DFT results

[r2SCAN with a full core hole] amorphous oxide of In and Zn in the atomic ratio 1:2, O atom (neighbours In at 2.04 Å (which has 5 O), In at 2.10 Å (6 O), In at 2.20 Å (5 O), Zn at 2.40 Å (5 O)), quenched structure 4, no defects, broadening of 1 eV, energy axis shifted so the ZnO peak matches experiment (remark: such values missed their lab check; a learned potential made the glass): onset of the O K-edge absorption (where the cross-section reaches 0.25 Mb) = 531.10 eV, centroid of the O K-edge absorption (over 528 to 548 eV) = 538.51 eV, peak energy of the O K-edge absorption (1st of 5 peaks) = 533.3 eV, peak energy of the O K-edge absorption (2nd of 5 peaks) = 536.7 eV, peak energy of the O K-edge absorption (3rd of 5 peaks) = 539.9 eV, peak energy of the O K-edge absorption (4th of 5 peaks) = 541.3 eV
[r2SCAN] Zn2SnO4 (P4122) with Sb on 12.5% of the Sn sites (1.5×10²¹ cm⁻³), periodic array of neutral dopants, at the undoped r2SCAN lattice, no spin-orbit coupling (remark: not checked against measurements): band velocity relative to the undoped band's (corrected for the array's band folding, at the Fermi surface) = 1, spectral weight kept by the unfolded band (at the Fermi surface) = 94 %, share of the band on Sb (at the Fermi surface) = 8.3 %, share of the band on the replaced atom before doping (at the Fermi surface) = 2.7 %
[r2SCAN+rVV10] bare Ge(100) in the p(2×2) buckled-dimer reconstruction, Cl atom (bonded to Al; one of 2 alike) of intact adsorbed AlCl3, surface coverage 0.78 nm⁻²: bond length Cl-Al = 2.10 Å, height above the adsorbate-free surface's top heavy atom = 3.5 Å
[ωB97M-V/SMD//B3LYP-D4] second transition state in the aqueous cleavage of the Si-Si bond of SiH3-SiH3 (a cluster model of silicon) by HF, 4 further explicit waters, etchant at 1 mol/L, associative path; at this point: Si-Si breaks and H transfer (remark: a structure keeps a stray imaginary mode): Si-Si Wiberg bond order (bond to the leaving group) = 0.16, intrinsic atomic orbital charge on the central Si = 1.01 e, intrinsic atomic orbital charge on the leaving Si = -0.11 e
[r2SCAN+rVV10 on rescaled rev-vdW-DF2 geometries] Sc-terminated ScSi(010) with one Si atom 0.4 Å below the surface replaced by Zr, cell axes ordered c < a < b (remark: the same calculation in rev-vdW-DF2 missed its lab check on pure metals; not fully relaxed; reference state: run without spin, though it may be magnetic): segregation energy (from the like site 5.4 Å deep, negative if this site is favored) = -0.76 eV
[r2SCAN] orthorhombic zirconium disilicide (No. 63), Ni dopant on a Si site, lowest-energy inequivalent site, rich limits bounded by the elemental phases or spontaneous vacancy formation, competing compounds not considered (remark: not checked against measurements): solution energy (Zr-rich, Ni from bulk Ni) = -0.93 eV, solution energy (Si-rich, Ni from bulk Ni) = -0.14 eV
[HSE06] W on Ga's site with added H near the interface of amorphous Al2O3 on β-Ga2O3(-201), β-Ga2O3, 2.3 Å from interface 1 (remark: one site in one model; the passivant doesn't stay bonded at the defect; its depth differs with its charge): net spin moment (charge state +2) = 2 μB, largest Hirshfeld spin of one atom, on W (charge state +2) = 1.55 μB
[DD-PBE0 on HSE06 geometries] B1 magnesium oxide, Rh dopant on a Mg site, charge -1, spin 1, about Oh symmetry, nucleus: Mg with 6 O at 1.97 to 2.12 Å, 4.25 Å from the atom with the most spin, mean of 6 alike: quadrupole coupling eQVzz/h of ²⁵Mg = -7.01 MHz, net spin on the atom (in its Voronoi cell) = 0.005 electrons